Calculated properties

Crystal	Space group	Theory	Remark	Result
YAc(BO3)2	C2/c, monoclinic	r²SCAN	-	density-of-states mass of conduction electrons 0.49 m_0; effective density of states in the conduction band at 300 K 8.6e+18 cm^-3; energy difference between the first and second conduction bands 0.49 eV; effective mass (holes) 1.9 m_0; density-of-states mass md* for holes 2.3 m_0; VB effective density of states at 300 K 9e+19 cm^-3
Rb2SrCd2O4	C2/m, monoclinic	r²SCAN shifted to the HSE06 gap	-	calculated absorption onset energy minus bandgap 0.09 eV; direct-transition absorption onset at α = 10 × 10⁴ cm⁻¹ 3.78 eV; linear absorption coefficient (direct transitions, 589 nm) 0.00 per μm; ideal PCE at 0.5 μm absorber thickness (direct transitions only) 7.6 %
Ca3AuGa3	C2/m, monoclinic	r²SCAN	-	average Bader charge of Ca 1.37 e; average Bader charge of Au -1.41 e; average Bader charge of Ga -0.89 e
Co3Se8	R-3, rhombohedral	r²SCAN	metallic, and in good metals electrons carry most of the heat	B/G ratio 1.50; speed of longitudinal sound waves 4.78 km s⁻¹; shear wave velocity 2.84 km s⁻¹; mean sound velocity vm 3.15 km s⁻¹; ΘD 356 K; theoretical minimum κL 0.84 W/(m K)
La6AgGa	I4/mmm	r²SCAN	-	N(EF) 0.82 per eV per atom
Y5Mg4Ag	P4/mmm, tetragonal	r²SCAN	-	shear modulus 25.1 GPa; modulus of elasticity 64.0 GPa; Poisson's ratio ν 0.28; ρ 4.02 g/cm3; inverse volume compressibility 47.6 GPa; elastic anisotropy index Aᵁ 1.7
Ba2NiPt6Si	R-3m, rhombohedral	r²SCAN	-	formation energy per atom -0.69 eV atom⁻¹
Ca3In5Br12	P-62m, hexagonal	r²SCAN+rVV10	-	N(EF) 0.19 per eV per atom
Sr2MgPt4Si3	P-4m2, tetragonal	r²SCAN	-	Pt 5d orbital occupancy per atom 9.2; EF-referenced center of mass of the occupied Pt 5d partial DOS -3.89 eV; Si 3p orbital occupancy per atom 3.1; EF-referenced center of mass of the occupied Si 3p partial DOS -3.72 eV
RbKUBr6	P-31c	r²SCAN+U	-	hull distance 27 meV/atom; ρ 3.64 g/cm3
LaNi4P12	Im-3	r²SCAN	-	N(EF) 0.57 per eV per atom
V2Mn3Ga	Cmmm, orthorhombic	r²SCAN	-	formation energy per atom -0.28 eV atom⁻¹
Sr2Ir2AlSi	P4mm, tetragonal	r²SCAN	-	volume 23.7 Å3/atom
K4IBr2Cl	Imma, orthorhombic	r²SCAN+rVV10	-	electron effective mass along b 0.39 m_0; effective mass of electrons along the crystallographic c axis 0.39 m_0; conduction-band effective mass along a 0.40 m_0
Ta3C	Pmmn	r²SCAN	-	formation energy per atom -0.42 eV atom⁻¹
CaLaON	P4/mmm, tetragonal	r²SCAN	-	Vzz(Ca) -4.28 ×10²¹ V/m²; EFG asymmetry (Ca) 0.00; unsigned quadrupole coupling constant (QCC) of Ca 4.22 MHz; highest ν_NQR(Ca) 0.905 MHz; Vzz(La) 9.67 ×10²¹ V/m²; EFG asymmetry (La) 0.00